Simulation summary

Task: estimate the r²SCAN result for the Σ17 (530)[001] symmetric tilt grain boundary in C11b WSi2.
Answer: smallest distance between two Si atoms 2.38 Å, closest Si-W approach 2.41 Å and smallest distance between two W atoms 2.98 Å

Task: estimate the r²SCAN result for the Σ21 (541)[-111] symmetric tilt grain boundary in diamond-cubic Si (remark: may depend on the cell's size).
Answer: smallest Si-Si interatomic spacing 2.29 Å